Q: What does r2SCAN give for Ta3Ru5B2(100) surface (P4/mbm)?
A: The adsorption energy of F by r2SCAN is -2.169 eV.

Q: What does HSE06 give for Cu3(AsO4)2 (P-1)?
A: The formation energy is -1.05 eV/atom.
As measured, Cu3(AsO4)2 (P21/c) has a formation enthalpy of -1522.6 kJ/mol (298 K).

Q: What does r2SCAN give for Ca2Zn(PO4)2 (C2/m)?
A: The formation energy is -2.76 eV/atom.

Task: estimate the r2SCAN result for V6MnSi(321) surface (Pm-3).
Answer: work function 3.98 eV

Q: What does r2SCAN give for Co2RuSn(100) surface (Fm-3m)?
A: The surface energy is 1.42 J/m2.

Q: What does r2SCAN+U+rVV10 give for NiGeTeO6 (P4_2nm)?
A: The volume is 10.2 Å³/atom.

Task: estimate the r2SCAN+rVV10 result for SrCa(O2)2 (C2).
Answer: net magnetic moment 0.00 μB/atom

Q: What does r2SCAN give for ZrNiCd (P-62m)?
A: The net magnetic moment is 0.00 μB/atom.

Task: estimate the r2SCAN, against HSE06's band edges result for a cobalt interstitial in ZrTiO4 (P2_12_12).
Answer: defect's deepest level, from the nearer band edge 1.34 eV

Q: What does r2SCAN+rVV10 give for Ca5Sn2As6 (Pbam)?
A: The bulk modulus is 50 GPa.

Q: What does HSE06 give for MnSiO3 (C2/c)?
A: The largest atomic moment is 4.24 μB, the magnetisation is 0.00 T and the lead of parallel spins over the best other order is -23 meV per magnetic atom.

Q: What does G0W0@r2SCAN (with r2SCAN's spin-orbit coupling added) give for Zr3GeO8 (I-42m)?
A: The calculated least direct gap by G0W0 with spin-orbit coupling is 6.33 eV and the calculated excess of the least direct gap over the band gap by G0W0 with spin-orbit coupling is 0.18 eV.

Task: estimate the LDA result for Ni2SnSe3 (P-3m1).
Answer: formation energy -0.36 eV/atom

Task: estimate the r2SCAN result for LiPdIn2 (Fm-3m).
Answer: shear modulus 32 GPa and Young's modulus 85 GPa

Q: What does a fit to the RPA's screening (on r2SCAN's bands) give for BiMg2VO6 (Cmcm)?
A: The inverse range of the screening is 1.34 Å⁻¹.

Task: estimate the RPBE result for La2Th2C3 (R-3m) (compare: elements).
Answer: volume in RPBE 23.87 Å³ per atom and formation energy in RPBE -0.230 eV per atom

Task: estimate the r2SCAN result for Y2Mo3O12 (C2/c).
Answer: electronic permittivity by r2SCAN 4.08

Task: estimate the r2SCAN result for HfOsGe(21-31) surface (P-62m).
Answer: surface energy 2.18 J/m2

Task: estimate the r2SCAN+U+rVV10 result for InVTe2O8 (P2_1/c).
Answer: bulk modulus 51 GPa

Q: What does r2SCAN give for L11 PdPt (R-3m)?
A: The shear modulus is 58 GPa and the Young's modulus is 160 GPa.

Task: estimate the r2SCAN result for CuSi23O48 (P1).
Answer: volume 23.5 Å³/atom

Task: estimate the r2SCAN result for Fe2Pt (I4/mmm).
Answer: mean surface energy of the equilibrium shape 1.93 J/m², flatness of the equilibrium shape 1, elongation of the equilibrium shape 1.061, sphericity of the equilibrium shape 0.94 and formation energy of a 5 nm particle 0.004 eV per atom

Q: What does r2SCAN+rVV10 give for NiSb15Si16Te48 (R3)?
A: The density is 5.50 g/cm³, the energy above competing phases is 8 meV/atom, the cohesive energy is 3.18 eV/atom and the states at Fermi level is 0.11 per eV per atom.

Task: estimate the r2SCAN result for V2Fe3Pt3 (Pmmm).
Answer: density 13.01 g/cm³, energy above competing phases 31 meV/atom, cohesive energy 5.47 eV/atom and states at Fermi level 0.52 per eV per atom